Computed values

Calculations on the reaction Al(HCOO)* + 2 F* → Al vacancy + AlF2(HCOO)(g) at a top Al atom (originally bonded to 5 F) on α-AlF3(01-12) at its fivefold site (1.92 nm² cell) with r²SCAN+rVV10 (remark: not checked against measurements) yield a desorption energy of the volatile etch product of 6.46 eV.